Formula; Symmetry; Method; Remark; Energy of formation [eV per atom]
Mo2Re2SSe7; Cm, #8; DFT (LDA); doubtful: it includes the strain energy of another functional's geometry; -0.51
Al4Ti5; I4/mmm, #139; MACE-MPA-0 (machine-learned potential); -; -0.28